DFT results

weberite-type Ca2Sb2O7, H at an interstitial site, in the growth environment that most promotes this defect
functional: r2SCAN with HSE06 band edges
remark: further charges may be stable
formation energy with Fermi level at valence band top (charge +1): -2.01 eV

monoclinic ZrO2 [P21/c], Ga on Zr's site next to Y on Zr's site
functional: r2SCAN
lowest energy found relative to the nearest pair (charge -2, 4.56 Å apart): 0.16 eV

BaFe2P2O8 [P1, no. 1], (001) surface, Fe-terminated, with 3 O beneath, from the bulk band edges
functional: HSE06
electron affinity: 2.00 eV

hafnon (HfSiO4), Al at an interstitial site
functional: HSE06
emission width at 300 K (hole capture at charge 0): 0.68 eV